First-principles data

Within LDA on rescaled PBEsol geometries, the open step edge parallel to [1-100] between (0001) terraces of titanium (P6_3/mmc, no. 194) (vicinal (11-24), 2.9 Å terraces, step height 1 ML, no reconstruction, avg. of 2 alternating steps) (remark: such dipoles came out smaller than the few measured ones) is found to have a step dipole moment per period (positive if it lowers the work function) of 0.557 D.
Within PBEsol on r2SCAN geometries, Li on Ti's site in amorphous TiN (mean over sites) (remark: not checked against measurements; a learned potential made the glass; sites were chosen for an easy hop of the host's atom) is found to have a binding energy to a neighbouring Ti vacancy (positive if they attract) of -0.08 eV.
The band of the bend of OH bonded to Hf and Si (one mode per cell) at the reacting site before the step O-HfCl3* + H2O → O-HfCl2(OH)* + HCl (earlier: HfCl4 binds at O-H and loses Cl as HCl) on α-cristobalite SiO2(101) with 4.9 single silanols per nm² (1.6 nm² cell) was studied in PBEsol (remark: not checked against measurements), where its infrared intensity (per cell, field normal to the surface) equals 110 km/mol.
Si4O5N2/Si(001) interface with a nearby oxygen vacancy (0.3 Å into the amorphous Si4O5N2 from interface 1, total charge 0, reaction: Si-Si + H2 → Si-H + H-Si) was studied in HSE06 (remark: one path at one site in one model; not checked against measurements), where its energy of the initial state relative to the neutral site alone and H2 in the gas equals 0.58 eV, its energy of the transition state relative to the neutral site alone and H2 in the gas equals 2.02 eV and its energy of the final state relative to the neutral site alone and H2 in the gas equals -0.27 eV.
Within HSE06 ΔSCF on r2SCAN+rVV10 geometries, a surface Zn atom (bonded to 3 O, and to Cl of the adsorbate; 1.6 Å below the adsorbate-free surface's top heavy atom) beside intact adsorbed ZnCl2 on bare a-InGaZnO4 surface (coverage 0.86 × 10¹⁴ cm⁻²) (remark: its lab check passed, but had no case like this; one small patch, and a learned potential made the glass) is found to have a core-level Zn 2p3/2 binding-energy shift (relative to the substrate's own line) of 0.66 eV.
Within r2SCAN+rVV10, a surface Ir atom (bonded to 9 Ir, and to O of the adsorbate; 1.2 Å below the adsorbate-free surface's top heavy atom; one of 2 alike) beside reacted O3 (split into O2 (on Ir) and O (on Ir)) on Ir(111) with one fcc-bound O atom per four top-layer Ir atoms (2×2 periodicity) (coverage 0.98 × 10¹⁴ cm⁻²) (remark: other products may be lower) is found to have a shortest bond length Ir-Ir of 2.68 Å, a longest bond length Ir-Ir of 2.76 Å and a bond length Ir-O (to the adsorbate) of 2.01 Å.
A Cl atom (in AlCl2; bonded to Al, and to Rh of the surface) of the adsorbed product of the step AlCl3 → AlCl2* + Cl* on bare Rh(111) (coverage 1.01 per nm²) was studied in RPBE ΔSCF on r2SCAN+rVV10 geometries (remark: not checked against measurements; the product may have lower forms), where its core-level Cl 2p3/2 binding-energy shift (relative to Cl bonded to Al in gaseous AlCl3, after adding the adsorbate-free surface's work function) equals -2.91 eV.
Within r2SCAN, Sn_Ge in zincblende SiGe (0 charge state in the ordered alloy) (remark: such values missed their lab check; metastable, as the same atoms form a lower defect; one k-point can split like atoms by about 0.3 eV; the frozen core may make Si's shifts 10 to 20% too large) is found to have an initial-state Si 2p binding-energy shift from the perfect crystal (mean over 4 atoms 2.5 Å from the defect's centre) of -0.16 eV and an initial-state Si 2p binding-energy shift from the perfect crystal (mean over 4 atoms 4.6 Å from the defect's centre) of 0.02 eV.